First-principles data

SnSi₇ (space group P4̄3m, cubic), same cell size and shape as Si₇Ge / r2SCAN meta-GGA / compression modulus: 112 GPa
RuAl2B6 (space group R-3m) / MACE-MPA-0 (machine-learned potential) / compression modulus: 235 GPa
MnFePtNi₅ (space group P4/mmm, tetragonal) / MACE-MPA-0 (machine-learned potential) / compression modulus: 196 GPa
CSi7 (space group P-43m) / PET-OMat-S (machine-learned potential) / compression modulus: 102 GPa
K₂LiOs₂O₆ (space group R3̄, rhombohedral) / SevenNet-l3i5 (machine-learned potential) / compression modulus: 67 GPa
Sn₃Ge₂ (space group P4/mbm, tetragonal) / PET-OMat-S (machine-learned potential) / compression modulus: 49 GPa
ThPdSn (space group F-43m) / AM05 / compression modulus: 108 GPa
Be2Cd2Se3Te (space group Pmm2) / DFT (PBE) / compression modulus: 54 GPa
Al₂Ti (space group Fm3̄m, cubic) / DFT (PBE) / compression modulus: 71 GPa
InAlAsSb (space group Pmm2, orthorhombic), same cell size and shape as InAlPSb / PET-OMat-S (machine-learned potential) / compression modulus: 63 GPa
SrGa₂ (space group P6/mmm, hexagonal) / DFT (PBEsol) / compression modulus: 47 GPa
YGaN₂ (space group P3m1, trigonal) / DFT (PBEsol) / compression modulus: 129 GPa